Simulation summary

Q: What does optB86b-vdW give for MgAl2Se4 [Fd-3m, cubic]?
A: The enthalpy of formation is -0.99 eV/atom.

Task: estimate the LDA result for Mg2Rh3In [Cmmm, orthorhombic].
Answer: enthalpy of formation -0.49 eV/atom

Q: What does AM05 give for V2Ru3In [P4/mmm, tetragonal]?
A: The enthalpy of formation is -0.22 eV/atom.

Q: What does LDA give for Sc2SnGeO7 [Cm, monoclinic] (remark: doubtful: it includes the strain energy of another functional's geometry)?
A: The enthalpy of formation is -2.80 eV/atom.

Task: estimate the r2SCAN+SOC result for BaCa2Zn2 [Cmmm, orthorhombic].
Answer: enthalpy of formation -0.18 eV/atom

Q: What does GGA-PBEsol give for Cd3Hg2S4Te [R3m, rhombohedral]?
A: The enthalpy of formation is -0.41 eV/atom.

Q: What does PET-MAD-S 1.6 (machine-learned potential) give for TiSn2 [I4/mcm, tetragonal] (remark: doubtful)?
A: The enthalpy of formation is -0.21 eV/atom.

Task: estimate the LDA result for GeSSe [P21/c, monoclinic].
Answer: enthalpy of formation -0.27 eV/atom

Task: estimate the vdW-DF result for Pb6CdTe7 [I4/mmm, tetragonal] (remark: doubtful: it includes the strain energy of another functional's geometry).
Answer: enthalpy of formation -0.42 eV/atom

Task: estimate the optB88-vdW result for TaRu3 [P63/mmc, hexagonal].
Answer: enthalpy of formation -0.18 eV/atom

Q: What does r²SCAN give for YPt3B [P4mm, tetragonal]?
A: The enthalpy of formation is -1.01 eV/atom.

Task: estimate the r2SCAN+rVV10 result for TiV2CN2 [P3m1, trigonal].
Answer: enthalpy of formation -1.05 eV/atom

Task: estimate the r²SCAN result for HfZr2MoN4 [Pmmm] (remark: doubtful: it includes the strain energy of another functional's geometry).
Answer: enthalpy of formation -1.56 eV/atom

Q: What does MACE-MPA-0 (machine-learned potential) give for Hf3ZrCN2 [I4mm, tetragonal]?
A: The enthalpy of formation is -1.37 eV/atom.

Q: What does GGA-PBEsol give for RbCa2TaO5 [Immm, orthorhombic]?
A: The enthalpy of formation is -2.85 eV/atom.

Task: estimate the WC result for TaPt6Sn [P4/mmm, tetragonal] (remark: doubtful: it includes the strain energy of another functional's geometry).
Answer: enthalpy of formation -0.55 eV/atom

Task: estimate the HSE result for Al3BNP3 [Cm, monoclinic].
Answer: enthalpy of formation -0.48 eV/atom

Q: What does HSE give for MgWO4 [I41/a]?
A: The enthalpy of formation is -2.33 eV/atom.
In the lab, MgWO4 (monoclinic, P2/c) shows a formation enthalpy of -1533.9 kJ/mol (298 K).

Q: What does PET-OMAD-S (machine-learned potential) give for Ga6N4PAs [P3m1, trigonal]?
A: The enthalpy of formation is -0.29 eV/atom.

Task: estimate the TM result for Y4Te3Se4 [C2/m, monoclinic].
Answer: enthalpy of formation -1.65 eV/atom

Task: estimate the GGA-PBEsol result for HfNbTi2N2 [Pm, monoclinic].
Answer: enthalpy of formation -1.31 eV/atom

Task: estimate the MACE-MPA-0 (machine-learned potential) result for C15 NbCo2 [Fd-3m].
Answer: enthalpy of formation -0.16 eV/atom
Experimentally, it has a formation enthalpy of -13.7 kcal/mol (298 K).

Q: What does BEEF-vdW give for CdNbAu2 [P4/mmm, tetragonal]?
A: The enthalpy of formation is -0.11 eV/atom.

Q: What does LDA give for NbIr5Al4 [P4/mmm, tetragonal] (remark: doubtful: it includes the strain energy of another functional's geometry)?
A: The enthalpy of formation is -0.87 eV/atom.